Simulation summary

Ru (P6$_{3}$/mmc, #194), foreign W atom on the (0001) crystal face, unreconstructed vicinal (01$\bar{1}$9) surface, close-packed A-type step (square microfacet), alternating A and B steps, average terrace width 10.5 Å, one W per 8.1 Å of step length, W adatom at an hcp hollow site on the terrace / RPBE on rescaled PBEsol geometries / μ(W): 0.0 μ_B
vanadium aluminum carbide (V$_{2}$AlC) (P6$_{3}$/mmc, #194), tungsten diffusion via vacancies, substitutional on the Al site, paired with V_Al / r2SCAN / local magnetic moment on W in the transition state: 0 μ_B / relaxation volume at the saddle point: -0.2 Å3 / shortest W–V separation in the transition-state geometry: 2.47 Å / shortest W–Al separation in the transition-state geometry: 2.52 Å